Simulation summary

## Ta5Si3N in P63/mcm, hexagonal
DFT (PBEsol) results
shear modulus: 133 GPa
Young's modulus: 337 GPa

## MoRhP in Pnma, orthorhombic
r2SCAN+rVV10 results
shear modulus: 115 GPa
Young's modulus: 300 GPa

## Ba3Ca4Sn4 in Immm, orthorhombic
r2SCAN+rVV10 results
shear modulus: 22 GPa
Young's modulus: 53 GPa

## SrPt3Cu2 in P6/mmm, hexagonal
r2SCAN meta-GGA results
shear modulus: 67 GPa
Young's modulus: 175 GPa

## PbSeO4 in P21/c
r2SCAN+rVV10 results
shear modulus: 25 GPa
Young's modulus: 67 GPa

## ZrRu3B in Pm-3m, cubic
r2SCAN meta-GGA results
shear modulus: 152 GPa
Young's modulus: 379 GPa

## Sc3SnC in Pm-3m
r2SCAN+rVV10 results
shear modulus: 90 GPa
Young's modulus: 213 GPa

## half-Heusler LiMgSb
r2SCAN+rVV10 results
shear modulus: 30 GPa
Young's modulus: 72 GPa